* BaCoIn3 (Pm-3m, no. 221): SevenNet-0 (machine-learned potential) lowest ω_opt(Γ) (< 0 if imaginary) -43.07 cm-1
* La2CoNiO6 (R-3, no. 148): HSE lowest ω_opt(Γ) (< 0 if imaginary) 70.22 cm-1
* Zr5Ru (Cmmm), on the lattice of Nb5Ru: PET-OMat-S (machine-learned potential) lowest ω_opt(Γ) (< 0 if imaginary) 94.50 cm-1
* YRhGe3 (I4mm, no. 107): r²SCAN lowest ω_opt(Γ) (< 0 if imaginary) 87.24 cm-1
* SiH3I (Pmn2_1, no. 31), under 1.5 GPa: HSE06+D3 lowest ω_opt(Γ) (< 0 if imaginary) 42.08 cm-1
* OsBiSb (Pmn21): GGA-PBEsol lowest ω_opt(Γ) (< 0 if imaginary) 67.08 cm-1, Tr(κ_L)/3 at 300 K 14.68 W m-1 K-1, κ_l,avg (300 K, no isotope scattering) 14.81 W m-1 K-1
* AgBi3S6 (P-1), +0.8% uniaxial strain along [010]: optPBE-vdW lowest ω_opt(Γ) (< 0 if imaginary) 27.77 cm-1
* Ti2HfMo2 (R-3m, no. 166): MACE-MPA-0 (machine-learned potential) lowest ω_opt(Γ) (< 0 if imaginary) 132.2 cm-1
* CuCrSe2 (copper chromium diselenide) (R3m, no. 160), under 15 GPa: r²SCAN lowest ω_opt(Γ) (< 0 if imaginary) 96.22 cm-1
* Ge3Si7 (Imm2), +1% uniaxial strain along [010], other dimensions held: HSE lowest ω_opt(Γ) (< 0 if imaginary) 85.27 cm-1
* FrBrCl (C2/m, no. 12), under 3 GPa: r²SCAN lowest ω_opt(Γ) (< 0 if imaginary) 20.43 cm-1, average high-frequency dielectric constant 3.674, static refractive index n(0) averaged over directions 1.917
* NbIrCo2 (P4/mmm, no. 123), (110) in-plane biaxial strain of -0.8%: r²SCAN lowest ω_opt(Γ) (< 0 if imaginary) 156.0 cm-1, EPC constant λ 0.216, electronic mean free path at T = 300 K 12.87 nm
* CaAcGaO4 (I4mm), on the lattice of SrAcGaO4: r²SCAN+D3(BJ) lowest ω_opt(Γ) (< 0 if imaginary) 75.17 cm-1, average high-frequency dielectric constant 4.066, static refractive index n(0) averaged over directions 2.017, extraordinary minus ordinary refractive index 0.010
* Li2CdGeSe2Te2 (Fmm2), -1% biaxial strain in the (010) plane: HSE lowest ω_opt(Γ) (< 0 if imaginary) 44.86 cm-1
* RuCuGa2 (P4/mmm, no. 123): PET-MAD-S 1.6 (machine-learned potential) lowest ω_opt(Γ) (< 0 if imaginary) 84.49 cm-1
* roquesite (copper indium disulfide): r²SCAN lowest ω_opt(Γ) (< 0 if imaginary) 71.94 cm-1